DFT results

compound & space group & theory & Au 5d contribution to N(E_F) in states per eV per Au atom & Cd 4d contribution to N(E_F) in states per eV per Cd atom \\
\hline
AuCd3 & P63cm & r²SCAN & 0.031 & 0.003 \\